[DFT-LDA] cubic Zn3BeS4 [P-43m]: orientationally averaged effective hole mass (harmonic average) = 0.448 mₑ, G_VRH = 42.91 GPa, Young's modulus E in the Hill approximation = 111.1 GPa, elastic constant C11 = 126.5 GPa, elastic constant C12 = 71.69 GPa
[HLE17] trigonal RhNaSe2 [P-3m1] (remark: doubtful): orientationally averaged effective hole mass (harmonic average) = 2.092 mₑ
[GGA-PBEsol] orthorhombic AlCaNO [Pmc21]: orientationally averaged effective hole mass (harmonic average) = 1.218 mₑ
[TASK] trigonal GaB2NP2 [P3m1]: orientationally averaged effective hole mass (harmonic average) = 0.331 mₑ
[GGA-PBEsol] rhombohedral Ga5In2P7 [R3m]: orientationally averaged effective hole mass (harmonic average) = 0.234 mₑ, G_VRH = 44.67 GPa, Young's modulus E in the Hill approximation = 112.5 GPa, elastic constant C11 = 143.1 GPa, elastic constant C12 = 46.63 GPa
[vdW-DF-cx] tetragonal MoY2O6 [I-42m]: orientationally averaged effective hole mass (harmonic average) = 2.551 mₑ
[PBEsol+U] rhombohedral VGa3O7 [R3m]: orientationally averaged effective hole mass (harmonic average) = 2.032 mₑ
[r²SCAN] tetragonal Mg4CsSb3 [P4/mmm]: orientationally averaged effective hole mass (harmonic average) = 0.749 mₑ
[GGA-PBEsol] Pb4S3Se [R3m]: orientationally averaged effective hole mass (harmonic average) = 0.581 mₑ, elastic constant C11 = 62.09 GPa, elastic constant C12 = 55.77 GPa, elastic constant C13 = 6.79 GPa, elastic constant C33 = 22.03 GPa, elastic constant C44 = 13.89 GPa
[r²SCAN+rVV10] hexagonal CdSrOSe [P63mc]: orientationally averaged effective hole mass (harmonic average) = 0.440 mₑ
[GGA-PBEsol] rhombohedral TlRbSe [R3m]: orientationally averaged effective hole mass (harmonic average) = 0.843 mₑ, G_VRH = 7.15 GPa, Young's modulus E in the Hill approximation = 18.73 GPa, elastic constant C11 = 22.86 GPa, elastic constant C12 = 10.63 GPa
[r²SCAN] rhombohedral NbMg3SbO8 [R3m] (remark: doubtful): orientationally averaged effective hole mass (harmonic average) = 1.455 mₑ
[DFT-LDA] trigonal SnLuSbO6 [P312] (remark: doubtful): orientationally averaged effective hole mass (harmonic average) = 2.874 mₑ
[DFT-LDA] trigonal HgCd5Te6 [P31m] (remark: doubtful: the gap is so narrow that the bands may be inverted): orientationally averaged effective hole mass (harmonic average) = 0.073 mₑ
[r²SCAN+rVV10] tetragonal MnRb2CsO4 [I-4] (remark: doubtful): orientationally averaged effective hole mass (harmonic average) = 5.796 mₑ
[r²SCAN+rVV10] ZnAl4As4S [R3m]: orientationally averaged effective hole mass (harmonic average) = 0.338 mₑ
[r²SCAN] SnCdHg3S5 [R3m] (remark: doubtful): orientationally averaged effective hole mass (harmonic average) = 1.113 mₑ
[r²SCAN] Fr2TlIn3Cl6 [Amm2]: orientationally averaged effective hole mass (harmonic average) = 0.758 mₑ
[TASK] tetragonal Sn2CdBeP4 [I-4]: orientationally averaged effective hole mass (harmonic average) = 0.240 mₑ
[r²SCAN] monoclinic InCsI2 [C2/c]: orientationally averaged effective hole mass (harmonic average) = 0.725 mₑ
[BEEF-vdW] trigonal BiBaAsO6 [P312] (remark: doubtful): orientationally averaged effective hole mass (harmonic average) = 5.303 mₑ
[r²SCAN] orthorhombic Sr5BaSi2O10 [Fmm2] (remark: doubtful): orientationally averaged effective hole mass (harmonic average) = 1.289 mₑ
[AM05] rhombohedral Al7As4Sb3 [R3m]: orientationally averaged effective hole mass (harmonic average) = 0.261 mₑ
[vdW-DF] orthorhombic CaSr5GeO8 [Immm] (remark: doubtful): orientationally averaged effective hole mass (harmonic average) = 1.281 mₑ